Computed values

With SevenNet-l3i5 (machine-learned potential), we obtain for Na3In2GaO6 (space group C2/m, monoclinic) (remark: without LO-TO splitting) a highest phonon wavenumber at q = 0 (without LO–TO splitting) of 497 1/cm.

Calculations on KCdAs (space group P4/nmm, tetragonal) with GW (G0W0 from HSE06) yield a theoretical Eg of 1.01 eV.

With r2SCAN+D3(BJ), we obtain for ordered ZrS1.5Se0.5 (space group C2/m, monoclinic) a frequency of the lowest Γ-point optical mode (negative values denote imaginary frequencies) of 49.76 1/cm.

Calculations on Zn3S2Se (space group I-4m2, tetragonal) (-1% biaxial strain in the (100) plane) with HSE06 yield a theoretical direct band gap of 2.955 eV.

Calculations on Cs2Li2ThO4 (space group C2/m, monoclinic) with r2SCAN yield an enthalpy of formation of -2.47 eV/atom.

With r2SCAN, we obtain for Al2PBi (space group I-42d, tetragonal) an elastic constant C33 of 97.55 GPa, an elastic constant C44 of 49.60 GPa, a Poisson's ratio (Voigt–Reuss–Hill average) of 0.256, a vL (polycrystal) of 4.904 km/s, an isotropic aggregate VS of 2.808 km/s and a Debye temperature from elastic wave velocities of 315.6 K.

With HSE06, we obtain for Ga2B2P3Sb (space group R3m, rhombohedral) a volume of 17.5 Å³ per atom.

Calculations on Mg3Hg2Se3Te2 (space group Cm) with r2SCAN yield an enthalpy of formation of -0.87 eV/atom.

With mTASK, we obtain for AcScWO6 (space group P312, trigonal) a theoretical direct band gap of 4.412 eV.

Calculations on SrSiAs2 (space group I-42d, tetragonal) with LDA yield a me* of 0.37 m_0.

With B3LYP, we obtain for Cu3VS3Se (space group R3m) (+1.5% uniaxial strain along [11-20]) a theoretical direct band gap of 2.597 eV, a total energy per atom referenced to zero strain of 0.714 meV per atom and a uniaxial normal stress (compression negative) of 0.687 GPa.

Calculations on V4CN3 (space group Pmm2) (on the lattice of Ta4CN3) with r2SCAN (remark: doubtful) yield an electrical resistivity at 300 K of 179.8 μΩ cm.

Calculations on Li2TeSeO6F2 (space group Cm) with HSE06+D3(BJ) (remark: doubtful) yield a reciprocal of the direction-averaged inverse hole effective mass of 6.830 m_0.

With HSE06, we obtain for ordered Sr0.75Ca0.25Hg2 (space group Cm, monoclinic) an enthalpy of formation of -0.52 eV/atom.

Calculations on Cs5HBr4 (space group C2/m, monoclinic) with r2SCAN-L yield a volume of 44.9 Å³ per atom.

Calculations on Ti2GaC (space group R3m, rhombohedral) with PBEsol yield an elastic constant C13 of 66.74 GPa, an elastic constant C33 of 284.0 GPa, an elastic constant C44 of 100.1 GPa, a Poisson's ratio (Voigt–Reuss–Hill average) of 0.200, a vL (polycrystal) of 7.340 km/s and an isotropic aggregate VS of 4.493 km/s.